Computed values

HSE12s predicts that LuRuSn (space group P4/nmm) (at the lattice parameters of LaRuSn) has a calculated energy gap of 0.00 eV.

HISS predicts that Ru2Rh4InGa5 (space group I4/mmm) has a calculated energy gap of 0.00 eV.

r2SCANh+SOC gives AlCaInTe4 (space group P4/nbm) (remark: doubtful: the step to a band edge, which was taken from another method's bands, may not hold here) a calculated energy gap of 1.12 eV.

HSE06 predicts that In3PSTe (space group P3m1) has a calculated energy gap of 0.00 eV.

optB88-vdW predicts that CuGaTe4Zn2 (space group I-42m) (at the lattice parameters of CuCd2GaTe4) has a calculated energy gap of 0.17 eV.

HSEsol+SOC predicts that BiSbSe6Sn3 (space group P312) has a calculated energy gap of 0.00 eV.

evGW@r2SCAN predicts that cubic lithium bismuthide has a calculated energy gap of 0.99 eV. In experiments on it, the band gap is 0.7 eV (thermal gap).

HSE06 gives Ca2Cs4S3Te (space group Cm) a calculated energy gap of 3.21 eV.